Computed values

1. Al<sub>2</sub>RuVO<sub>6</sub> (aluminum ruthenium vanadium oxide) (space group P-1, triclinic): r2SCAN+U mass density 4.79 g/cc, energy above the lowest-energy combination of other phases 117 meV atom⁻¹
2. intermetallic Th<sub>2</sub>IrCd (space group Cmcm, orthorhombic): r²SCAN calculated bandgap energy 0.00 eV